Calculated properties

We ran DFT-HSE06 on GaAlSb₂ (Pmn2₁) and found that its lattice constant a is 4.342 Å, its lattice constant b is 7.512 Å, its lattice constant c is 7.145 Å, its density is 4.848 g/cm³, its mean distance to the nearest neighbour is 2.660 Å and its shortest distance between two atoms is 2.657 Å.
We ran DFT-r2SCAN on Ra₂ScPtO₆ (Fm-3m) and found that its lattice constant a is 8.260 Å.
When a Mn-for-Co substitution (Mn_{Co}) in Ir₇Co (Fm-3m) (1/4 substitution) is calculated with DFT-r2SCAN, the lattice constant a is 7.651 Å, the mean distance from the doped site to its 12 nearest neighbours is 2.723 Å and the change in volume per atom is 0.358 %.
We ran DFT-r2SCAN on a Sb-for-P substitution (Sb_{P}) in Nb₅Ni₄P₄ (P-1) (1/8 substitution) and found that its lattice constant a is 3.561 Å, its lattice constant b is 7.322 Å, its lattice constant c is 7.302 Å, its mean distance from the doped site to its 3 nearest neighbours is 2.403 Å and its change in volume per atom is 3.426 %.
We ran DFT-PBEsol on Li₂BaSrP₂ (C2/m) and found that its lattice constant a is 7.648 Å, its lattice constant b is 4.416 Å, its lattice constant c is 8.189 Å, its density is 3.611 g/cm³, its mean distance to the nearest neighbour is 2.782 Å and its mean distance from Sr to its 12 nearest neighbours is 3.172 Å.
When TaNbNi₂Al₄ (Cm) is calculated with DFT-r2SCAN, the lattice constant a is 8.956 Å, the lattice constant b is 3.771 Å, the lattice constant c is 7.597 Å, the density is 7.124 g/cm³, the mean distance to the nearest neighbour is 2.653 Å and the β of the conventional cell is 114.9 °.
When WMo3Ru4 (P-6m2) is calculated with DFT-r2SCAN, the lattice constant a is 2.756 Å, the lattice constant c is 17.73 Å, the density is 12.47 g/cm³, the mean distance to the nearest neighbour is 2.724 Å and the shortest distance between two atoms is 2.719 Å.
When LaCuGa (P-62m) is calculated with DFT-r2SCAN, the lattice constant a is 7.185 Å, the lattice constant c is 4.188 Å, the density is 7.241 g/cm³, the mean distance to the nearest neighbour is 2.815 Å and the shortest distance between two atoms is 2.659 Å.
When a Cu-for-Zn substitution (Cu_{Zn}) (site 3 of 5) in Be₅Zn₅S₈Te₂ (Cm) (1/10 substitution) is calculated with DFT-r2SCAN, the lattice constant a is 27.11 Å, the lattice constant b is 3.627 Å, the lattice constant c is 7.518 Å, the mean distance from the doped site to its 4 nearest neighbours is 2.281 Å and the change in volume per atom is -1.028 %.
When a Co-for-Ge substitution (Co_{Ge}) in Y₅Ge₃ (P6₃/mcm) (Co doping level: 16.7%) is calculated with DFT-r2SCAN, the lattice constant a is 8.396 Å, the lattice constant c is 6.517 Å, the mean distance from the doped site to its 11 nearest neighbours is 3.190 Å and the change in volume per atom is -1.030 %.
When Sn substituting for Cu in CuC2N3 (Cmcm) (1 in 6) is calculated with r²SCAN+D3(BJ), the lattice constant a is 3.305 Å, the lattice constant b is 5.849 Å, the lattice constant c is 16.19 Å, the mean distance from the doped site to its 2 nearest neighbours is 2.281 Å and the change in volume per atom is 1.257 %.
We ran DFT-PBEsol on Ta2WMn (Fm-3m) and found that its lattice constant a is 6.256 Å, its density is 16.30 g/cm³, its mean distance to the nearest neighbour is 2.709 Å and its shortest distance between two atoms is 2.709 Å.
We ran DFT-r2SCAN on Sr₄Sb₂N (I4/mmm) and found that its lattice constant a is 5.078 Å, its lattice constant c is 17.05 Å, its density is 4.594 g/cm³, its mean distance to the nearest neighbour is 2.849 Å and its shortest distance between two atoms is 2.539 Å.
When ZrTa₂MoSi₂ (Fmm2) is calculated with DFT-r2SCAN, the lattice constant a is 5.100 Å, the lattice constant b is 8.816 Å, the lattice constant c is 8.743 Å, the density is 10.23 g/cm³, the mean distance to the nearest neighbour is 2.614 Å and the mean distance from Si to its 10 nearest neighbours is 2.630 Å.
We ran DFT-r2SCAN on PdAuNiSn₂ (P3m1) and found that its lattice constant a is 4.384 Å, its lattice constant c is 10.94 Å, its density is 10.94 g/cm³, its mean distance to the nearest neighbour is 2.643 Å and its shortest distance between two atoms is 2.544 Å.
We ran DFT-PBEsol on Sc3HfCu2 (P4mm) and found that its lattice constant a is 3.165 Å, its lattice constant c is 11.22 Å, its density is 6.508 g/cm³, its mean distance to the nearest neighbour is 2.779 Å and its shortest distance between two atoms is 2.758 Å.